First-principles data

## CaV2O6 (calcium metavanadate) (C2/m, No. 12)
r2SCAN meta-GGA results
total (electronic + ionic) dielectric constant ε_0 for screening of a point charge: 10.6

## chalcopyrite BeSiAs2
r2SCAN+rVV10 results
total (electronic + ionic) dielectric constant ε_0 for screening of a point charge: 10.6

## thortveitite (scandium pyrosilicate)
r2SCAN meta-GGA results
total (electronic + ionic) dielectric constant ε_0 for screening of a point charge: 9.7

## Ba4Ge2Te5Se3 (P1, No. 1)
r2SCAN+rVV10 results
total (electronic + ionic) dielectric constant ε_0 for screening of a point charge: 13.5

## Ba2SiSe4 (P21/m, No. 11)
r2SCAN+rVV10 results
total (electronic + ionic) dielectric constant ε_0 for screening of a point charge: 12.6

## CaPbTe2 (I41/amd)
r2SCAN+rVV10 results
total (electronic + ionic) dielectric constant ε_0 for screening of a point charge: 41.4

## K2LiGaAs2 (Ibam, No. 72)
r2SCAN+rVV10 results
total (electronic + ionic) dielectric constant ε_0 for screening of a point charge: 11.2

## K2TeBr2Cl4 (P21/c)
r2SCAN+rVV10 results
total (electronic + ionic) dielectric constant ε_0 for screening of a point charge: 7.1

## CsTeF5 (caesium pentafluorotellurate(IV)) (Pnma, No. 62)
r2SCAN meta-GGA results
total (electronic + ionic) dielectric constant ε_0 for screening of a point charge: 6.0

## BaS3 (barium trisulfide) (P-421m, No. 113)
r2SCAN+rVV10 results
total (electronic + ionic) dielectric constant ε_0 for screening of a point charge: 11.1

## Cs2Ti4O9 (caesium tetratitanate) (C2/m, No. 12)
r2SCAN meta-GGA results
total (electronic + ionic) dielectric constant ε_0 for screening of a point charge: 17.8

## karrooite (magnesium dititanate)
r2SCAN+rVV10 results
total (electronic + ionic) dielectric constant ε_0 for screening of a point charge: 22.3

## SrHf(BO3)2 (R-3)
r2SCAN meta-GGA results
total (electronic + ionic) dielectric constant ε_0 for screening of a point charge: 10.8

## BaWN3 (P21/c)
r2SCAN meta-GGA results
total (electronic + ionic) dielectric constant ε_0 for screening of a point charge: 15.7

## Sm2B4O9 (P-1, No. 2)
r2SCAN meta-GGA results
total (electronic + ionic) dielectric constant ε_0 for screening of a point charge: 10.6

## RbGe3As3 (Pnma, No. 62)
r2SCAN meta-GGA results
total (electronic + ionic) dielectric constant ε_0 for screening of a point charge: 11.2

## Ba4Nb2O9 (P321, No. 150)
r2SCAN meta-GGA results
total (electronic + ionic) dielectric constant ε_0 for screening of a point charge: 16.8

## K2HfSe3 (Cmc21, No. 36)
r2SCAN+rVV10 results
total (electronic + ionic) dielectric constant ε_0 for screening of a point charge: 8.5

## LiBaN (Pnma, No. 62)
r2SCAN meta-GGA results
total (electronic + ionic) dielectric constant ε_0 for screening of a point charge: 19.8

## Ca3SnTe4 (Cmmm, No. 65)
r2SCAN+rVV10 results
total (electronic + ionic) dielectric constant ε_0 for screening of a point charge: 21.3

## Ba4In2Te2Se5 (P4/mbm, No. 127)
r2SCAN+rVV10 results
total (electronic + ionic) dielectric constant ε_0 for screening of a point charge: 13.6

## Ga2SiS (I-42d, No. 122)
r2SCAN+rVV10 results
total (electronic + ionic) dielectric constant ε_0 for screening of a point charge: 13.7

## Na2Ga2GeS6 (Fdd2, No. 43)
r2SCAN meta-GGA results
total (electronic + ionic) dielectric constant ε_0 for screening of a point charge: 8.2

## HoScO3 (holmium scandium oxide) (Pnma, No. 62)
r2SCAN meta-GGA results
total (electronic + ionic) dielectric constant ε_0 for screening of a point charge: 25.3